Calculated properties

rVV10 predicts that neutral V_Br (next to 1 Cd and 2 Sn) in Cd2SnBr6 (space group C2/m) (36-atom cell) has a net spin magnetisation per cell of 1 μB and a maximum local spin moment of 0.203 μB.
optB86b-vdW+SOC predicts that Mo_Si in CdI2-type SiS2 (1 in 9) has a net spin magnetisation per cell of 1.999 μB, a maximum local spin moment of 1.378 μB and a largest single-atom μ_orb (magnitude) of 0.017 μB.
DFT-PBEsol gives neutral Li_i in CsLiMnTe2 (space group I-4m2) (45-atom cell) (remark: not the ground state) a net spin magnetisation per cell of 44 μB and a maximum local spin moment of 4.298 μB.
revTPSS predicts that neutral Mg_Co in tetragonal Mg2CoH5 (32-atom cell) (remark: doubtful: the moment doesn't fit the electron count, so bands are partly filled on this k-mesh) has a net spin magnetisation per cell of 0.561 μB and a maximum local spin moment of 0.170 μB.
DFT-r2SCAN gives Cr_Ge (site 1 of 2) in SnGe2Si3N8 (space group Pm) (1 in 4) a net spin magnetisation per cell of 2 μB and a maximum local spin moment of 1.896 μB.
DFT-r2SCAN predicts that a neutral F vacancy (site 1 of 2) in Li2MgCoF6 (space group R3) (40-atom cell) has a net spin magnetisation per cell of 11 μB.
AM05+U predicts that Ag_Ti in TiO2-II (25% Ag) (remark: doubtful: the moment doesn't fit the electron count, so bands are partly filled on this k-mesh) has a net spin magnetisation per cell of 0.761 μB and a maximum local spin moment of 0.232 μB.
DFT-PBEsol predicts that Bi_Te in CsAgCdTe2 (space group I-4m2) (10% Bi) has a net spin magnetisation per cell of 0.904 μB and a maximum local spin moment of 0.183 μB.
DFT (LDA) gives H_O (4-fold site) in HfO2 (space group Pca21) (1 in 16) (remark: doubtful: the moment doesn't fit the electron count, so bands are partly filled on this k-mesh) a net spin magnetisation per cell of 0.873 μB and a maximum local spin moment of 0.150 μB.
r2SCAN+rVV10 gives N substituting for O (site 1 of 3) in V2O5 (space group Fdd2) (3.33% N) a net spin magnetisation per cell of 1 μB and a maximum local spin moment of 0.631 μB.
TASK gives neutral Se_Ga (site 3 of 3) in In5Ga3TeSe7 (space group Pm) (32-atom cell) a net spin magnetisation per cell of 1 μB and a maximum local spin moment of 0.401 μB.
N12 predicts that Br_S (next to 1 Cr, 2 Ga and 1 Mg) in MgCrGaS4 (space group Imma) (1 in 16) (remark: doubtful: the moment doesn't fit the electron count, so bands are partly filled on this k-mesh) has a net spin magnetisation per cell of 11.34 μB and a maximum local spin moment of 2.809 μB.
DFT-PBEsol predicts that Cu_Si in MgSiO3 ilmenite (1 in 8) has a net spin magnetisation per cell of 1 μB and a maximum local spin moment of 0.441 μB.
DFT-PBEsol gives Mn substituting for In in zinc-blende InAs (space group F-43m) (6.25% Mn) (remark: doubtful) a net spin magnetisation per cell of 3.996 μB.
DFT-r2SCAN predicts that Ni_Mn in MnBiAsO5 (space group P-1) (1 in 4) has a net spin magnetisation per cell of 3 μB and a maximum local spin moment of 4.341 μB.
mTASK predicts that Nb_Ge in GeSe2 (space group I-42d) (1 in 10) has a net spin magnetisation per cell of 1 μB and a maximum local spin moment of 0.815 μB.
DFT-PBEsol predicts that Ga_Sn in Al2SnO5 (space group Cmcm) (1 in 6) has a net spin magnetisation per cell of 1 μB and a maximum local spin moment of 0.182 μB.
DFT-PBEsol gives F_O (6-fold site) in 12R-Ba4CeMn3O12 (1 in 36) (remark: not the ground state) a net spin magnetisation per cell of 26 μB and a maximum local spin moment of 2.303 μB.
optB88-vdW predicts that Zn_Ge in post-perovskite MgGeO3 (1 in 6) has a net spin magnetisation per cell of 2 μB and a maximum local spin moment of 0.310 μB.
DFT-r2SCAN predicts that Ca_Y in SrY2O4 (space group Fd-3m) (1 in 8) has a net spin magnetisation per cell of 0.992 μB and a maximum local spin moment of 0.121 μB.
DFT-r2SCAN gives Mn_Fe in LiFeSi2O6 pyroxene (space group C2/c) (1 in 4) (remark: not the ground state) a net spin magnetisation per cell of 19 μB and a maximum local spin moment of 4.050 μB.
DFT-PBEsol gives Zn_Tl in MgTlF3 (space group Pm-3m) (1 in 8) a net spin magnetisation per cell of 1 μB and a maximum local spin moment of 0.335 μB.
TM predicts that Mg_In in InFeB2O6 (space group R-3) (1 in 7) (remark: not the ground state) has a net spin magnetisation per cell of 34 μB and a maximum local spin moment of 4.066 μB.
DFT-PBEsol predicts that a neutral Cr interstitial in Li2CrCl4 (space group C2/c) (28-atom cell) (remark: not the ground state) has a net spin magnetisation per cell of 22 μB and a maximum local spin moment of 3.867 μB.
AM05 gives P substituting for O (next to 1 Ni and 3 Ti) in NiTi2O5 (space group Cmcm) (1 in 30) a net spin magnetisation per cell of 11 μB and a maximum local spin moment of 1.490 μB.
r2SCAN+rVV10 predicts that Cr_Mn in defect chalcopyrite MnGa2Se4 (1 in 5) has a net spin magnetisation per cell of 24 μB and a maximum local spin moment of 4.422 μB.
DFT-PBEsol gives Bi substituting for Ge in GeO2 (space group Ima2) (1 in 12) a net spin magnetisation per cell of 1 μB and a maximum local spin moment of 0.292 μB.
PBEsol+D3 gives Ge_B in Li2BF5 (space group Fddd) (1 in 4) a net spin magnetisation per cell of 1 μB and a maximum local spin moment of 0.248 μB.
rVV10 predicts that Bi_Te in Zn4Se3Te (space group Pmm2) (1 in 4) (remark: doubtful: the moment doesn't fit the electron count, so bands are partly filled on this k-mesh) has a net spin magnetisation per cell of 0.556 μB and a maximum local spin moment of 0.101 μB.
DFT-PBEsol gives neutral Sr_K (site 1 of 2) in K2SrSnCl6 (space group R3) (30-atom cell) a net spin magnetisation per cell of 1 μB and a maximum local spin moment of 0.359 μB.
PBEsol+SOC gives Ni substituting for Zn (site 2 of 2) in 4H-ZnS (space group P63mc) (1 in 16) a net spin magnetisation per cell of 2.002 μB, a maximum local spin moment of 1.204 μB and a largest single-atom μ_orb (magnitude) of 0.266 μB.
r2SCAN+D3(BJ)-ATM predicts that Ti_Ca in Ca3Bi2Sb (space group P63/mcm) (16.7% Ti) (remark: doubtful) has a net spin magnetisation per cell of 0.500 μB and a maximum local spin moment of 0.565 μB.